Computed values

At the PBEsol+U level, ScCu₂InO₄ (scandium copper indium oxide) (C2/m) (+3% biaxial strain in (010), no Poisson relaxation) shows an energy relative to the unstrained cell of 25.05 meV/atom and a mean in-plane stress, positive in tension of 9.342 GPa.
At the PET-OMat-S (machine-learned potential) level, a sheet of Ga6TeSe2S3 (+0.8% uniaxial strain along a shortest lattice vector) shows an energy relative to the unstrained cell of 0.420 meV/atom and a uniaxial stress, positive in tension of 0.509 N/m.
At the EAM (force field) level, Mg3Cu5 (C222) (-1% uniaxial strain along [001]) shows an energy relative to the unstrained cell of 0.252 meV/atom and a uniaxial stress, positive in tension of -0.537 GPa.
At the GFN1-xTB (tight binding) level, nevskite (bismuth monoselenide) (+1% biaxial strain in (0001), no Poisson relaxation) shows an energy relative to the unstrained cell of 2.273 meV/atom and a mean in-plane stress, positive in tension of 1.303 GPa.
According to PBEsol, Al₃P₂As (Imm2) (-2.25% uniaxial deformation along [001], cell otherwise fixed) has an energy relative to the unstrained cell of 4.195 meV/atom and a uniaxial stress, positive in tension of -2.754 GPa.
According to PET-OMAD-S (machine-learned potential), Al8P3As5 (R3m) (+2% biaxial strain in the (0001) plane, other dimensions held) has an energy relative to the unstrained cell of 9.546 meV/atom and a mean in-plane stress, positive in tension of 3.325 GPa.
At the EAM (force field) level, W₃Mo intermetallic (R-3m) ((11-20)-plane biaxial strain: +2.4%) shows an energy relative to the unstrained cell of 27.98 meV/atom and a mean in-plane stress, positive in tension of 11.21 GPa.
At the GFN1-xTB (tight binding) level, Ga₅BAs₆ (P3m1) (+3% biaxial strain in (10-10), no Poisson relaxation) shows an energy relative to the unstrained cell of 17.53 meV/atom and a mean in-plane stress, positive in tension of 3.914 GPa.
At the SevenNet-0 (machine-learned potential) level, RuCo₂NiSi₈ (ruthenium cobalt nickel silicide) (Cm) (shear strain of +6.75% between the [001] and [010] directions) (remark: doubtful: it relaxed to a cell whose proportions differ from the given one's by over 8%) shows an energy relative to the unstrained cell of 4.347 meV/atom and a shear stress of 1.706 GPa.
At the PET-OMat-S+D3(BJ) (machine-learned potential) level, a freestanding sheet of WSSe (ε = +4% along the shortest lattice translation, zero transverse strain) shows an energy relative to the unstrained cell of 17.39 meV/atom and a uniaxial stress, positive in tension of 4.462 N/m.
At the PBEsol level, GeSi₄ (R3m) (uniaxially strained by -2.25% along [11-20]) shows an energy relative to the unstrained cell of 5.172 meV/atom and a uniaxial stress, positive in tension of -3.607 GPa.
According to PET-OMat-S (machine-learned potential), Be₁₂V intermetallic (I4/mmm) (+1% biaxial strain in (001), no Poisson relaxation) has an energy relative to the unstrained cell of 1.726 meV/atom and a mean in-plane stress, positive in tension of 3.295 GPa.
According to GFN1-xTB (tight binding), Co₂Ni₃Si₁₀ (cobalt nickel silicide) (I4/mmm) ((001)-plane biaxial strain: -1.5%) has an energy relative to the unstrained cell of 1.869 meV/atom and a mean in-plane stress, positive in tension of -0.881 GPa.
At the GFN1-xTB (tight binding) level, alpha-silicon nitride (-3% uniaxial deformation along [1-100], cell otherwise fixed) (remark: doubtful: it includes the strain energy of another functional's geometry) shows an energy relative to the unstrained cell of 46.80 meV/atom.
At the PET-OMat-S (machine-learned potential) level, Pt3Al (Pm-3m) (+1.6% biaxial strain in the (001) plane) shows an energy relative to the unstrained cell of 5.201 meV/atom and a mean in-plane stress, positive in tension of 3.293 GPa.
According to r2SCAN, Zn₂SSe (P3m1) (+2% biaxial strain in (0001), no Poisson relaxation) has an energy relative to the unstrained cell of 7.593 meV/atom and a mean in-plane stress, positive in tension of 3.155 GPa.
According to LDA, Na₂TiMoO₆ (sodium titanium molybdenum oxide) (R3) ((0001)-plane biaxial strain: -1.5%) has an energy relative to the unstrained cell of 4.636 meV/atom and a mean in-plane stress, positive in tension of -4.636 GPa.
At the MACE-MPA-0 (machine-learned potential) level, L10 titanium aluminide (uniaxially strained by +2% along [100]) shows an energy relative to the unstrained cell of 3.169 meV/atom and a uniaxial stress, positive in tension of 3.059 GPa.
According to PBE+D3(BJ), MgZnTe2 (P3m1) (+2% biaxial strain in the (0001) plane) has an energy relative to the unstrained cell of 5.662 meV/atom and a mean in-plane stress, positive in tension of 1.468 GPa.
According to PET-OMat-S (machine-learned potential), 3C-SiC (F-43m) (+2% biaxial strain in the (001) plane) has an energy relative to the unstrained cell of 10.58 meV/atom and a mean in-plane stress, positive in tension of 7.860 GPa.
At the SevenNet-l3i5 (machine-learned potential) level, CsRbLi4Cl6 (C2/m) (-1% biaxial strain in the (001) plane) shows an energy relative to the unstrained cell of 0.709 meV/atom and a mean in-plane stress, positive in tension of -0.470 GPa.
According to PET-OMat-S (machine-learned potential), Mg₂Pt intermetallic (P6₂22) ((10-10)-plane biaxial strain: +2%) has an energy relative to the unstrained cell of 6.453 meV/atom and a mean in-plane stress, positive in tension of 2.633 GPa.
At the MACE-MPA-0 (machine-learned potential) level, Sr2CaTi2O7 (I4mm) (-0.75% uniaxial strain along [001]) shows an energy relative to the unstrained cell of 0.466 meV/atom and a uniaxial stress, positive in tension of -1.547 GPa.
According to MACE-MPA-0 (machine-learned potential), MnSnSe₃ (manganese tin selenide) (R3) (+2% uniaxial deformation along [0001], cell otherwise fixed) has an energy relative to the unstrained cell of 1.576 meV/atom and a uniaxial stress, positive in tension of 1.008 GPa.